## Langmuir–Hinshelwood step RuOF$_4$* + Si* → RuOF$_3$* + SiF* on the (0001) surface of Ru precovered with 11.8 Si per nm², 1.02 nm² surface supercell
r2SCAN+rVV10//rev-vdW-DF2 results
remark: the same calculation in rev-vdW-DF2 missed its lab check on clean surfaces' barriers; the layer has a lower arrangement that the search missed; the barrier may be too high, as the path starts above the reactants' lowest state; the surface itself rearranges; the layer rearranges into a higher form than its reference, and a lower one may exist; only an estimate, as no saddle converged
change in apparent activation energy relative to the clean surface, both measured from the gas phase: -1.28 eV

## O$_2$* → 2 O* on EtCp-precovered Rh(211) (1.7 EtCp/nm²), 1.78 nm² surface supercell
rev-vdW-DF2 results
remark: this method missed its lab check on clean surfaces' barriers; the clean surface's value is doubtful; the clean surface's cell may differ in width
change in apparent activation energy relative to the clean surface, both measured from the gas phase: -0.20 eV

## Langmuir–Hinshelwood step Ir(CH$_2$CHCH$_2$)(CO)$_3$* + O* → Ir(CH$_2$CCH$_2$)(CO)$_3$* + OH* on the (111) surface of Ir precovered with 7.4 O per nm², 1.61 nm² surface supercell
optB88-vdW//rev-vdW-DF2 results
remark: the same calculation in rev-vdW-DF2 missed its lab check on clean surfaces' barriers; the barrier may be far too high, as the path may not begin at the reactant's lowest pose; the clean surface was searched harder than the layer; the clean surface's cell may differ in width
change in apparent activation energy relative to the clean surface, both measured from the gas phase: 2.10 eV

## reaction Mo(C6H6)2* → Mo(cyclo[CCHCHCHCHCH])(C6H6)* + H* on Mo(321) precovered with 10.8 O per nm², 1.67 nm² surface supercell
optB88-vdW//rev-vdW-DF2 results
remark: the same calculation in rev-vdW-DF2 missed its lab check on clean surfaces' barriers; the clean surface was searched harder than the layer; it binds differently on the clean surface
change in apparent activation energy relative to the clean surface, both measured from the gas phase: 3.59 eV